First-principles data

anisotropic Eliashberg theory in PBEsol predicts that LiCePd2P2 (P-3m1) has a superconducting critical temperature T_c (anisotropic Migdal–Eliashberg) of 1.2 K. DFT (r2SCAN) predicts that RbLuF4 (Pnma) has a net magnetization of 0.0 μ_B/atom. DFT (r2SCAN) predicts that Tm2CdGe2 (P4/mbm) (remark: 4f moments left out) has a net magnetization of 0.0 μ_B/atom. r²SCAN, averaged at 300 K predicts that NaSnN (P63mc) has an average hole effective mass of 1.22 m0. r²SCAN+D4 predicts that ScI3 (P63/mmc) has a net magnetization of 0.0 μ_B/atom. DFT (r2SCAN) gives Ti4ON3 (R-3m) a cell volume per atom of 10 A^3/atom. DFT (r2SCAN) predicts that MgPd2Sn (Cmcm) has a solar absorptivity of a planar surface of 35 %, a localized surface plasmon resonance quality factor −ε_1/ε_2 at 633 nm of 0.43, a reflectance at 633 nm of 60 %, a luminous transmittance in daylight (10 nm film) of 30 %, an absolute reflectance anisotropy between polarizations at 633 nm of 9 points and an E_p,mid/E_p,max of the three principal plasma energies of 0.99. HSE06 with spin-orbit coupling gives stannite Cu2HgGeS4 (I-42m) a ΔE_g (smallest vertical gap minus band gap, HSE06 with SOC) of 0.00 eV and a HSE06 band gap reduction due to spin-orbit coupling of 0.00 eV.